According to optB88-vdW on rev-vdW-DF2 geometries, an ordered monolayer of the thiol C12H10S (R-SH → RS* + ½ H2, R = biphenyl-4-yl) on pristine (111) facet of Cu (4.55 molecules/nm², 2 per cell) (remark: this kind of calculation missed its lab check; without the metal adatoms that real thiolates bind; such changes were mostly too negative; noisy by about 0.05 eV) has a coating-induced work function change of -1.31 eV. At the r²SCAN-D4/SMD//B3LYP-D4 with no outer waters level, the complexation reaction [WOF<sub>3</sub>(H<sub>2</sub>O)<sub>2</sub>] + HF ⇌ [WF<sub>4</sub>(OH)(H<sub>2</sub>O)] + H<sub>2</sub>O in aqueous medium (remark: not checked against measurements, and ωB97M-V/SMD's mean absolute error on binding constants is 8.1 log units) shows a log_10 K (25 °C) of -1.0. According to HSE06 hybrid DFT, Ge<sub>Zr</sub> in orthorhombic ordered Hf<sub>0.5</sub>Zr<sub>0.5</sub>O<sub>2</sub> (Cmmm) (chemical potentials referenced to the elemental phases) (remark: a hybrid suits this metal reservoir poorly; not checked against measurements) has a formation energy ΔE<sub>f</sub> with the Fermi level at the center of the bandgap of 6.51 eV, a favored charge state for the Fermi level at the gap center of 0.00 e, a formation energy at the VBM for charge state +2 of 5.62 eV, a formation energy at the VBM for charge state +1 of 6.01 eV, a formation energy at the VBM for charge state 0 of 6.51 eV and a formation energy at the VBM for charge state -2 of 14.47 eV. According to LAK on r²SCAN geometries, a Zn atom (bonded to 4 O; 3.79 Å from the defect) at an O vacancy (charge +2; the missing O was bonded to 4 In; nearest metals In at 2.4 Å, In at 2.4 Å, In at 2.5 Å, In at 2.7 Å and Zn at 3.0 Å) in a-In-Zn-O (cation ratio In:Zn = 1:2) (remark: such values missed their lab check; a learned potential made the glass; the structure isn't a minimum in HSE06) has a ⁶⁷Zn NMR quadrupolar coupling parameter C_Q of -17.9 MHz. According to r²SCAN-D4/SMD//B3LYP-D4, the aqueous cleavage of the Hf-O bond of Hf(OH)3-OAl(OH)2(H2O) (a cluster model of doped or mixed HfO2) by HF2⁻ (+3 explicit H₂O, c(etchant) = 1 mol/L, metal first coordinates the entering group, alternative to the most favorable path found) (remark: this method missed its lab check; the metal has fewer neighbors than in many solids, so may react far more easily than its film; the metal may hold too few waters; ωB97M-V's barriers on metals are below measured ones; forms with a further bridge, which can be much lower, were left out) has a free energy of activation ΔG<sub>act</sub> (25 °C, max. rise from reactants or any prior minimum) of 60.4 kJ/mol. At the rev-vdW-DF2//r²SCAN+rVV10 level, the removal of one surface atom as AlF3(g) on (0001) surface of AlN, three quarters of its topmost aluminum atoms capped by NH<sub>2</sub> and the remainder by NH<sub>3</sub>, following adsorption of 4.0 HF per square nanometer (1.00 nm^2 surface supercell) (remark: not checked against measurements; an upper bound; the polar slab has an unscreened field) shows an energy cost of removal at the easiest site found, with any ligands abstracted from the surface of 7.95 eV. At the PBEsol + Boltzmann transport with a constant mean free path level, tetragonal Ta<sub>2</sub>Be (I4/mcm) (crystal structure from r2SCAN) (remark: the same calculation in r2SCAN missed its lab check) shows an apparent carrier conc. n<sub>Hall</sub> at 295 K (from magnitude of avg. R<sub>H</sub>) of 2.51 ×10²² cm⁻³ and a Hall mobility per nm of mean free path at 295 K of 2.26 cm2/V·s. At the r²SCAN+rVV10 level, lone gold adatom on suspended monolayer 1H-MoS<sub>2</sub> with one Mo vacancy and its entire first S coordination shell of six atoms also vacant (remark: this method missed its lab check; the empty opening is metastable) shows a binding energy at the most stable site, relative to the free atom (positive = bound) of 5.97 eV, an energy at the most stable site relative to bulk Au of -2.16 eV and a ΔE at the most stable site, relative to an adatom on the defect-free sheet of -4.93 eV. According to optB86b-vdW on r²SCAN geometries, Li<sub>i</sub> in tetragonal Ti<sub>2</sub>N (P4<sub>2</sub>/mnm) (remark: not checked against measurements) has an impurity formation energy of Li with μ_Li = E<sub>bulk</sub>(Li) of 3.38 eV. According to optB88-vdW//rev-vdW-DF2, the reaction Ta(CH3)(NH2)Cl2* → Ta(NH2)Cl2* + CH3* on N-terminated ε-TaN(10-11) (remark: this method puts whole depositions too far uphill) has an energy change of the surface reaction, each species adsorbed on its own of -0.45 eV. At the r2SCAN meta-GGA level, cubic Rh (Fm-3m) (stretched along [100], otherwise unconstrained) (remark: run without spin, though a magnetic state lies lower at the highest stress; past the first instability in r2SCAN) shows a shortest interatomic distance d(Rh–Rh) at the highest stress for pairs that were neighbours before straining of 2.52 Å and a d<sub>max</sub>(Rh–Rh) at peak stress over the neighbour pairs of the undeformed lattice of 3.05 Å. According to rev-vdW-DF2//r²SCAN+rVV10, the reaction N-H* + Hf(NMe2)4 → N-Hf(NMe2)3* + HNMe2 (first ligand exchange) on aminated monoclinic HfO2(001), with 3.8 bridging NH2 and 3.8 bridging OH per nm² (periodic surface cell, 1.06 nm²) (remark: not checked against measurements) has an E<sub>ads</sub> of the unreacted molecule (negative = bound) of -0.96 eV, a reaction energy from separated reactants to separated products of -0.81 eV, an overall reaction energy at the best site found, separated reactants to separated products of -0.87 eV, a reaction energy ΔE, separated reactants → adsorbed products (before desorption) of -1.08 eV and a desorption energy of the gaseous product of 0.27 eV. According to rev-vdW-DF2, the reaction Ir(cod)(Cp)* + O* → Ir(cod)* + cyclo[CH(O)CHCHCHCH]* on Ir(211) (cod: 1,5-cyclooctadiene) (remark: this method missed its lab check; the path may rise further; a much lower path may exist; only an estimate, as no saddle converged) has an E<sub>act</sub> vs. separately adsorbed reactants of 1.62 eV. According to r²SCAN-D4//ωB97M-V, the gas-phase reaction MoBr4 + H2 → MoHBr3 + HBr (remark: not checked against measurements; the saddle lies below the separated products; oxidative addition wasn't searched) has an enthalpy of activation at 298 K (one step, relative to separated reactants) of 113.2 kJ/mol. According to ωB97M-V/SMD//B3LYP-D4 with no outer waters, the aqueous conversion of [Pb(NH3)(H2O)5]²⁺ (distorted pentagonal pyramidal, singlet) to [Pb(NH3)(H2O)3]²⁺ (seesaw, singlet) (balanced by liquid water) (remark: not checked against measurements) has a standard ΔG at 25 °C of -8.5 kJ/mol. According to r²SCAN on r²SCAN+rVV10 geometries, one CH4 molecule in a-SiO<sub>2</sub> with a low mass density (at one cell's limiting aperture, a ring window of 10 Si and 10 O atoms, centered 2.07 Å from the closest atom of the undeformed glass, nearest contact H–O 2.31 Å) (remark: not checked against measurements; the glass is a bond-switching model) has a permeation barrier (highest point on the lowest-barrier path through the glass, relative to the free gas) of 1.12 eV and a migration barrier from the lowest-energy site to the highest saddle point on the most favorable path through the glass of 1.21 eV. According to rev-vdW-DF2//r²SCAN+rVV10, H2O adsorbed on bare tetragonal SrTiO3(001), SrO-ended (coverage 0.83 per nm², intact) (remark: the real surface's reconstruction is left out; at best metastable, as a reacted form is lower in r2SCAN+rVV10) has an adsorption energy, negative when adsorption is favourable of -1.00 eV. At the rev-vdW-DF2 level, an ordered monolayer of the thiol C11H24OS (R-SH → RS* + ½ H2, R = 11-hydroxyundecyl) on pristine (110) facet of W (3.54 molecules/nm², 1 per cell) (remark: this kind of calculation missed its lab check; such changes were mostly too negative) shows a coating-induced work function change of -2.62 eV. According to CCSD(T)//ωB97X-D3(BJ), the gas-phase ion-pair formation e⁻ + AcOEt → OAc⁻ + C2H5⁺ + e⁻ (parent molecule: ethyl acetate) (remark: not checked against measurements) has a thermochemical onset at 0 K of 8.66 eV. At the scalar-relativistic CCSD(T) level, an isolated pair of neutral F and Tc atoms (lowest electronic state found, head-on collision, by centre-of-mass energy) (remark: not checked against measurements) shows a minimum interatomic separation R<sub>min</sub> in a collision at 1000 eV of 0.4583 Å. According to PBEsol on r²SCAN geometries, slip by 1/2[1-10] on (111) in Ge (Fd-3m) (in the shuffle set, with 2×10²⁰ free electrons per cm³) (remark: not checked against measurements) has an unstable stacking energy, atoms relaxed laterally as well as along the fault normal of 1075 mJ/m². According to r²SCAN+rVV10, the band of the Si-H stretch of SiH bonded to Cl and two Si (one mode per cell) at the reacting site before the step Cl* + H* → HCl(g) (with both atoms from the first of two neighbouring top atoms that aren't dimerised (SiH-Cl and SiH-H); each site atom also has an outer H) on otherwise H-covered Si(001)-2×1 (2.4 nm² cell) has a mean length of the bonds involved in the stretch of 1.490 Å and a bond-projected interatomic force constant in Cartesian coordinates of 15.8 eV/Å². At the r²SCAN+rVV10 level, single Li atom on freestanding monolayer 1H-MoS<sub>2</sub> with a top-and-bottom S pair both substituted by O (adsorbed state, relaxed) shows a q<sub>Bader</sub>(Li) of 0.92 e, a nearest-neighbor Li–O distance of 1.84 Å and a nearest-neighbor Li–Mo distance of 2.83 Å. At the PBE0-D3(BJ)//ωB97X-D3(BJ) level, the O⁻ + HOSFO⁺ ion-pair channel of gas-phase FSO<sub>3</sub>H under electron impact (parent molecule: fluorosulfonic acid) (remark: not checked against measurements) shows a thermochemical onset at 0 K of 14.02 eV.